Calculated properties

| crystal | space group | case | method | remark | result | measured |
|---|---|---|---|---|---|---|
| Ga2PSb(11-20) surface | R3m | thickness t = 6.1 Å | DFT-PBE | doubtful | density of states N(E) averaged over approximately EF ± 0.2 eV 0.089 states/eV per atom | - |
| NbTaAl2O8 | Cm | - | PBE0 | doubtful: it includes the strain energy of another functional's geometry | energy relative to the composition-weighted average of AlTaO4 and AlNbO4 in their Cmc21 forms 1.788 meV atom⁻¹ | - |
| AlSc5N6 | C2/m | - | PET-OMAD-S+D3(BJ) (machine-learned potential) | - | formation energy -2.06 eV/atom | - |
| alpha-cristobalite silica(001) surface | - | thickness t = 6.8 Å | DFT-PBE | - | E_vac − E_CBM 4.11 eV | SiO2 (phase not stated): electron affinity 0.9 eV |